Formula; Space group; Case; Functional; Formation enthalpy [eV atom⁻¹]; observed
rhombohedral Na2SnCl6; R-3; -; r2SCAN+rVV10; -1.7; -
Pm2SnI2; R-3m; -; r2SCAN+rVV10; -1.4; -
monoclinic CsBeBN2; Cm; -; r2SCAN+rVV10; -1.1; -
hexagonal BaLa2Au3Ge3; P-6m2; -; PBE; -0.8; -
tetragonal BiOBr; P4/nmm; -; r2SCAN+rVV10; -1.3; formation enthalpy -297 kJ/mol
monoclinic Hg2AsCl2; C2/m; -; r²SCAN; -0.6; -
BiICl2; P-1; -; vdW-DF3-opt2; -0.9; -
hexagonal ScPt2Sn; P63/mmc; -; r²SCAN; -1.0; -
orthorhombic Th2PtSi3; Imm2; -; r2SCAN+rVV10; -1.0; -
orthorhombic Ba2ThO4; Pbam; -; PBEsol; -3.2; -
orthorhombic WSiB; Cmcm; -; r²SCAN; -0.1; -
Ti2InN; P63/mmc; -; r²SCAN; -1.2; -
orthorhombic MgBi2; Cmce; NM calculation; r²SCAN; 0.0; -
triclinic NaSi3BO8; P-1; -; r²SCAN; -2.9; -
cubic KPd3H; Pm-3m; -; r2SCAN+rVV10; 0.1; -
orthorhombic Cs2ZnS2; Ibam; -; r2SCAN+rVV10; -1.3; -